Simulation summary

MACE-MPA-0 (machine-learned potential) predicts that Hf4MoWPb2 (No. 123) (remark: doubtful: it relaxed to a cell whose proportions differ from the given one's by over 8%) has a minimum optical phonon frequency ω_min at the Γ point (imaginary modes negative) of 62.37 1/cm.
GGA-PBEsol predicts that In4B2Sb3As3 (No. 115) has a minimum optical phonon frequency ω_min at the Γ point (imaginary modes negative) of 25.18 1/cm.